Calculated properties

ThCr2Si2C [P4/mmm] / r2SCAN / mean atomic volume: 14.5 Å3/atom
Nb2MoGaC2 [P6_3/mmc] / r2SCAN / theoretical density: 7.97 g/cm3 / formation energy with respect to competing phases: 145 meV atom⁻¹ / atomisation energy per atom: 6.45 eV atom⁻¹ / DOS(EF): 0.45 per eV per atom